| compound | symmetry | functional | transport spin polarization (negative if minority spins dominate) [%] | smallest unscreened plasma frequency for any polarisation direction [eV] | largest principal value of the plasma frequency tensor [eV] | bulk resistivity times mean free path, ρ_0λ [10⁻¹⁶ Ω m²] | ρλ along the best axis [10⁻¹⁶ Ω m²] | resistivity–mean free path product along the least favorable axis [10⁻¹⁶ Ω m²] |
|---|---|---|---|---|---|---|---|---|
| TaNi3Pt4 | #139 | DFT-r2SCAN | 0.00 | 2.28 | 3.09 | 17.9 | 15.5 | 26.2 |